Simulation summary

- gas-phase electron-impact dissociative ionization GeHCl₂ + e⁻ → Cl⁺ + GeHCl + 2e⁻: B2GP-PLYP-D3(BJ)//ωB97X-D3(BJ) (remark: not checked against measurements) Eth (thermochemical, 0 K) 15.46 eV